Computed values

Formula & Symmetry & Method & L* (CIELAB colour) & CIE 1976 a* coordinate & CIE 1976 b* coordinate & CIELAB chroma C* \\
\hline
ScTiO & P4/nmm & r²SCAN & 70 & 7 & 11 & 13 \\